First-principles data

At the r2SCAN meta-GGA level, the (11-20) surface of ordered CdS₀.₅Se₀.₅ (R-3m) (7.8 Å thin film) shows an ionization energy of 5.33 eV.